r2SCAN meta-GGA predicts that tetragonal AlBSb2 (P-4m2) has a wavenumber of the lowest-lying optical phonon at the Brillouin zone centre (negative if imaginary) of 57.16 cm⁻¹.
HSE06 hybrid DFT predicts that orthorhombic Al3B2As5 (Imm2) (+1.5% biaxial strain in the (100) plane) has a calculated bandgap energy of 1.27 eV.
optB88-vdW gives BaAu2 (P6/mmm) (on the lattice of BaCu2) a D(E) averaged from about 0.2 eV below to about 0.2 eV above E_F of 0.435 states/eV per atom and an average Fermi velocity of 5.727 10⁵ m/s.
r2SCAN+D4 gives orthorhombic MgCd3F8 (Immm) a V/N of 14.0 Å^3/atom.
HSE06 hybrid DFT gives PdTeSe (Pmn21) a calculated bandgap energy of 0.00 eV.
PET-OMAD-S (machine-learned potential) gives tetragonal Hf2NbSi (P4/mmm) a Voigt–Reuss–Hill shear modulus of 45.12 GPa, a Hill-averaged Young's modulus of 121.2 GPa, a single-crystal elastic constant C11 of 165.6 GPa, a single-crystal elastic constant C12 of 133.1 GPa, a single-crystal elastic constant C13 of 88.90 GPa and a single-crystal elastic constant C33 of 208.6 GPa.
r2SCAN meta-GGA gives orthorhombic BAl4SbAs4 (Imm2) (at 6 GPa) (remark: without LO-TO splitting) a highest Γ-point phonon frequency of 611 cm⁻¹.
r2SCAN meta-GGA gives tetragonal AgZnVO4 (I-4) (+1.6% biaxial strain in the (100) plane) a V/N of 15.4 Å^3/atom.